formula; space group; theory; remark; hole effective mass (harmonic mean over directions) [m_e]
ordered Rb0.8K0.2F; No. 139; GAM; doubtful; 3.389